At the rev-vdW-DF2 level, the band of the symmetric C-H stretch of CH3 bonded to O (2 modes per cell) at the reacting site after the step O-Hf(OMe)3* + H2S → O-Hf(OMe)2(SH)* + MeOH (earlier: Hf(OMe)4 monomer binds at O-H and loses OMe as MeOH) on (101)-oriented alpha-cristobalite SiO2 with 4.9 Q3 Si-OH surface sites per nm² (1.6 nm² supercell) (remark: the product may have lower forms) shows a mean length of the stretching bonds of 1.104 Å.